Within DFT-PBEsol, a (11$\bar{2}$0)-oriented surface of HfZr$_{2}$NbN$_{4}$ (space group R$\bar{3}$m) (d$_{slab}$ = 6.4 Å) is found to have an electron work function of 3.1 eV.

Sb substituting for Ni in V3Ni (space group Pm-3n) (1 in 8) was studied in HSE12s, where its density of electronic states g(E) within roughly 0.4 eV on either side of the Fermi level equals 0.698 states/eV per atom.

Within rVV10, a free-standing 2D crystal of Nb$_{3}$SBr$_{7}$ (space group P3m1) (2-layer slab) (remark: doubtful) is found to have an IP of 6.0 eV.

Within BEEF-vdW, a (010)-oriented surface of TaRuSi (space group Pnma) (d$_{slab}$ = 7.7 Å) is found to have a density of electronic states g(E) within roughly 0.2 eV on either side of the Fermi level of 0.881 states/eV per atom.